hybrid DFT (HSE06) predicts that the neutral I vacancy (VI) (next to 1 Ge and 2 Sr) in a sheet of SrGe2I6 (periodic cell with 27 atoms) has a calculated gap between filled and empty levels of 1.509 eV, a net spin moment of the cell of 1 μB and a largest spin moment on one atom of 0.283 μB.

DFT-PBEsol gives LuGaB2O5N (space group P1, No. 1) (distant dopant pair) a calculated gap between filled and empty levels of 0.843 eV.

r2SCAN+D4 predicts that I incorporated on the Te sublattice (ITe) (site 1 of 6) in In3SbTe6 (space group P2_1/m, No. 11) (1 out of 24) has a calculated gap between filled and empty levels of 0.000 eV.

hybrid DFT (HSE06) predicts that a neutral Cl interstitial in RbCaVCl6 (space group P312) (27-atom cell) has a calculated gap between filled and empty levels of 0.211 eV, a net spin moment of the cell of 5 μB and a largest spin moment on one atom of 1.555 μB.

DFT (r2SCAN) predicts that CaAuAs (space group P6_3mc, No. 186) has a calculated gap between filled and empty levels of 0.000 eV.

DFT (r2SCAN) predicts that a neutral Ge vacancy (site 3 of 9) in Sn4Ge9Si3 (space group P1) (32-atom cell) has a calculated gap between filled and empty levels of 0.000 eV.

hybrid DFT (HSE06) predicts that a neutral H interstitial (H_i) in RbKSe5 (space group Cm, No. 8) (periodic cell with 28 atoms) (remark: doubtful: a missing or small moment may come from starting with too little spin, or none) has a calculated gap between filled and empty levels of 0.000 eV.

HISS gives In substituting for Ge in Ga2Ge2O7 (space group C2/m) (1 in 6) a calculated gap between filled and empty levels of 2.876 eV, a net spin moment of the cell of 1 μB and a largest spin moment on one atom of 0.800 μB.

DFT (LDA) gives a neutral Nb interstitial in TaNbO5 (space group P2/m) (28-atom cell) a calculated gap between filled and empty levels of 0.000 eV.

DFT (r2SCAN) gives Pb4Sn3S7 (space group Cm, No. 8) a calculated gap between filled and empty levels of 0.114 eV.

AM05 gives Hf substituting for In in wurtzite InAs (space group P63mc) (1 in 18) a calculated gap between filled and empty levels of 0.000 eV.

hybrid DFT (HSE06) predicts that a neutral Te-on-Sn antisite (TeSn) in SnGeSeTe (space group Pm, No. 6) (periodic cell with 32 atoms) has a calculated gap between filled and empty levels of 0.000 eV.

hybrid DFT (HSE06) gives Te incorporated on the I sublattice (TeI) (site 1 of 2) in CsCrI3 (space group Pbcn, No. 60) (1 out of 24) a calculated gap between filled and empty levels of 0.490 eV, a net spin moment of the cell of 31 μB and a largest spin moment on one atom of 3.800 μB.

DFT (LDA) predicts that a neutral Cr self-interstitial (Cr_i) in W2CrS4Se2 (space group P3m1, No. 156) (periodic cell with 36 atoms) (remark: doubtful: the moment doesn't fit the electron count, so bands are partly filled on this k-mesh) has a calculated gap between filled and empty levels of 0.000 eV.

DFT-PBEsol predicts that Te incorporated on the P sublattice (TeP) in TaP (space group I4_1md, No. 109) (1 out of 18) has a calculated gap between filled and empty levels of 0.000 eV.

hybrid DFT (HSE06) predicts that Cr substituting for Zr in reidite (ZrSiO4) (space group I41/a) (1 in 8) has a calculated gap between filled and empty levels of 1.435 eV, a net spin moment of the cell of 2 μB and a largest spin moment on one atom of 2.060 μB.